Calculated properties

near-interface O vacancy in GeO2/Ge(001), z = 2.7 Å into a-GeO2 (z = 0 at interface 1), bonding neighbors: 2 Ge; TASK (remark: one site in one model; includes a wider rearrangement of the stack; its rebonding leaves an atom further out short of a bond; not converged with the cell's size; the same calculation in HSE06 missed its lab check); Et − Ev (0/-2), Ge 0.55 eV
H interstitial close to the Ge(001)/Al2O3 interface, 0.3 Å into the Ge from interface 2, the lower (001) face of Ge against Al2O3, bonded to 1 O at charge +1, bonded to 1 O at charge -1; HISS (remark: one site in one model; the H stays a proton, with its electrons on the stack's own atoms; its depth differs with its charge; the same calculation in HSE06 missed its lab check); Et − Ev (+1/-1), Ge 0.60 eV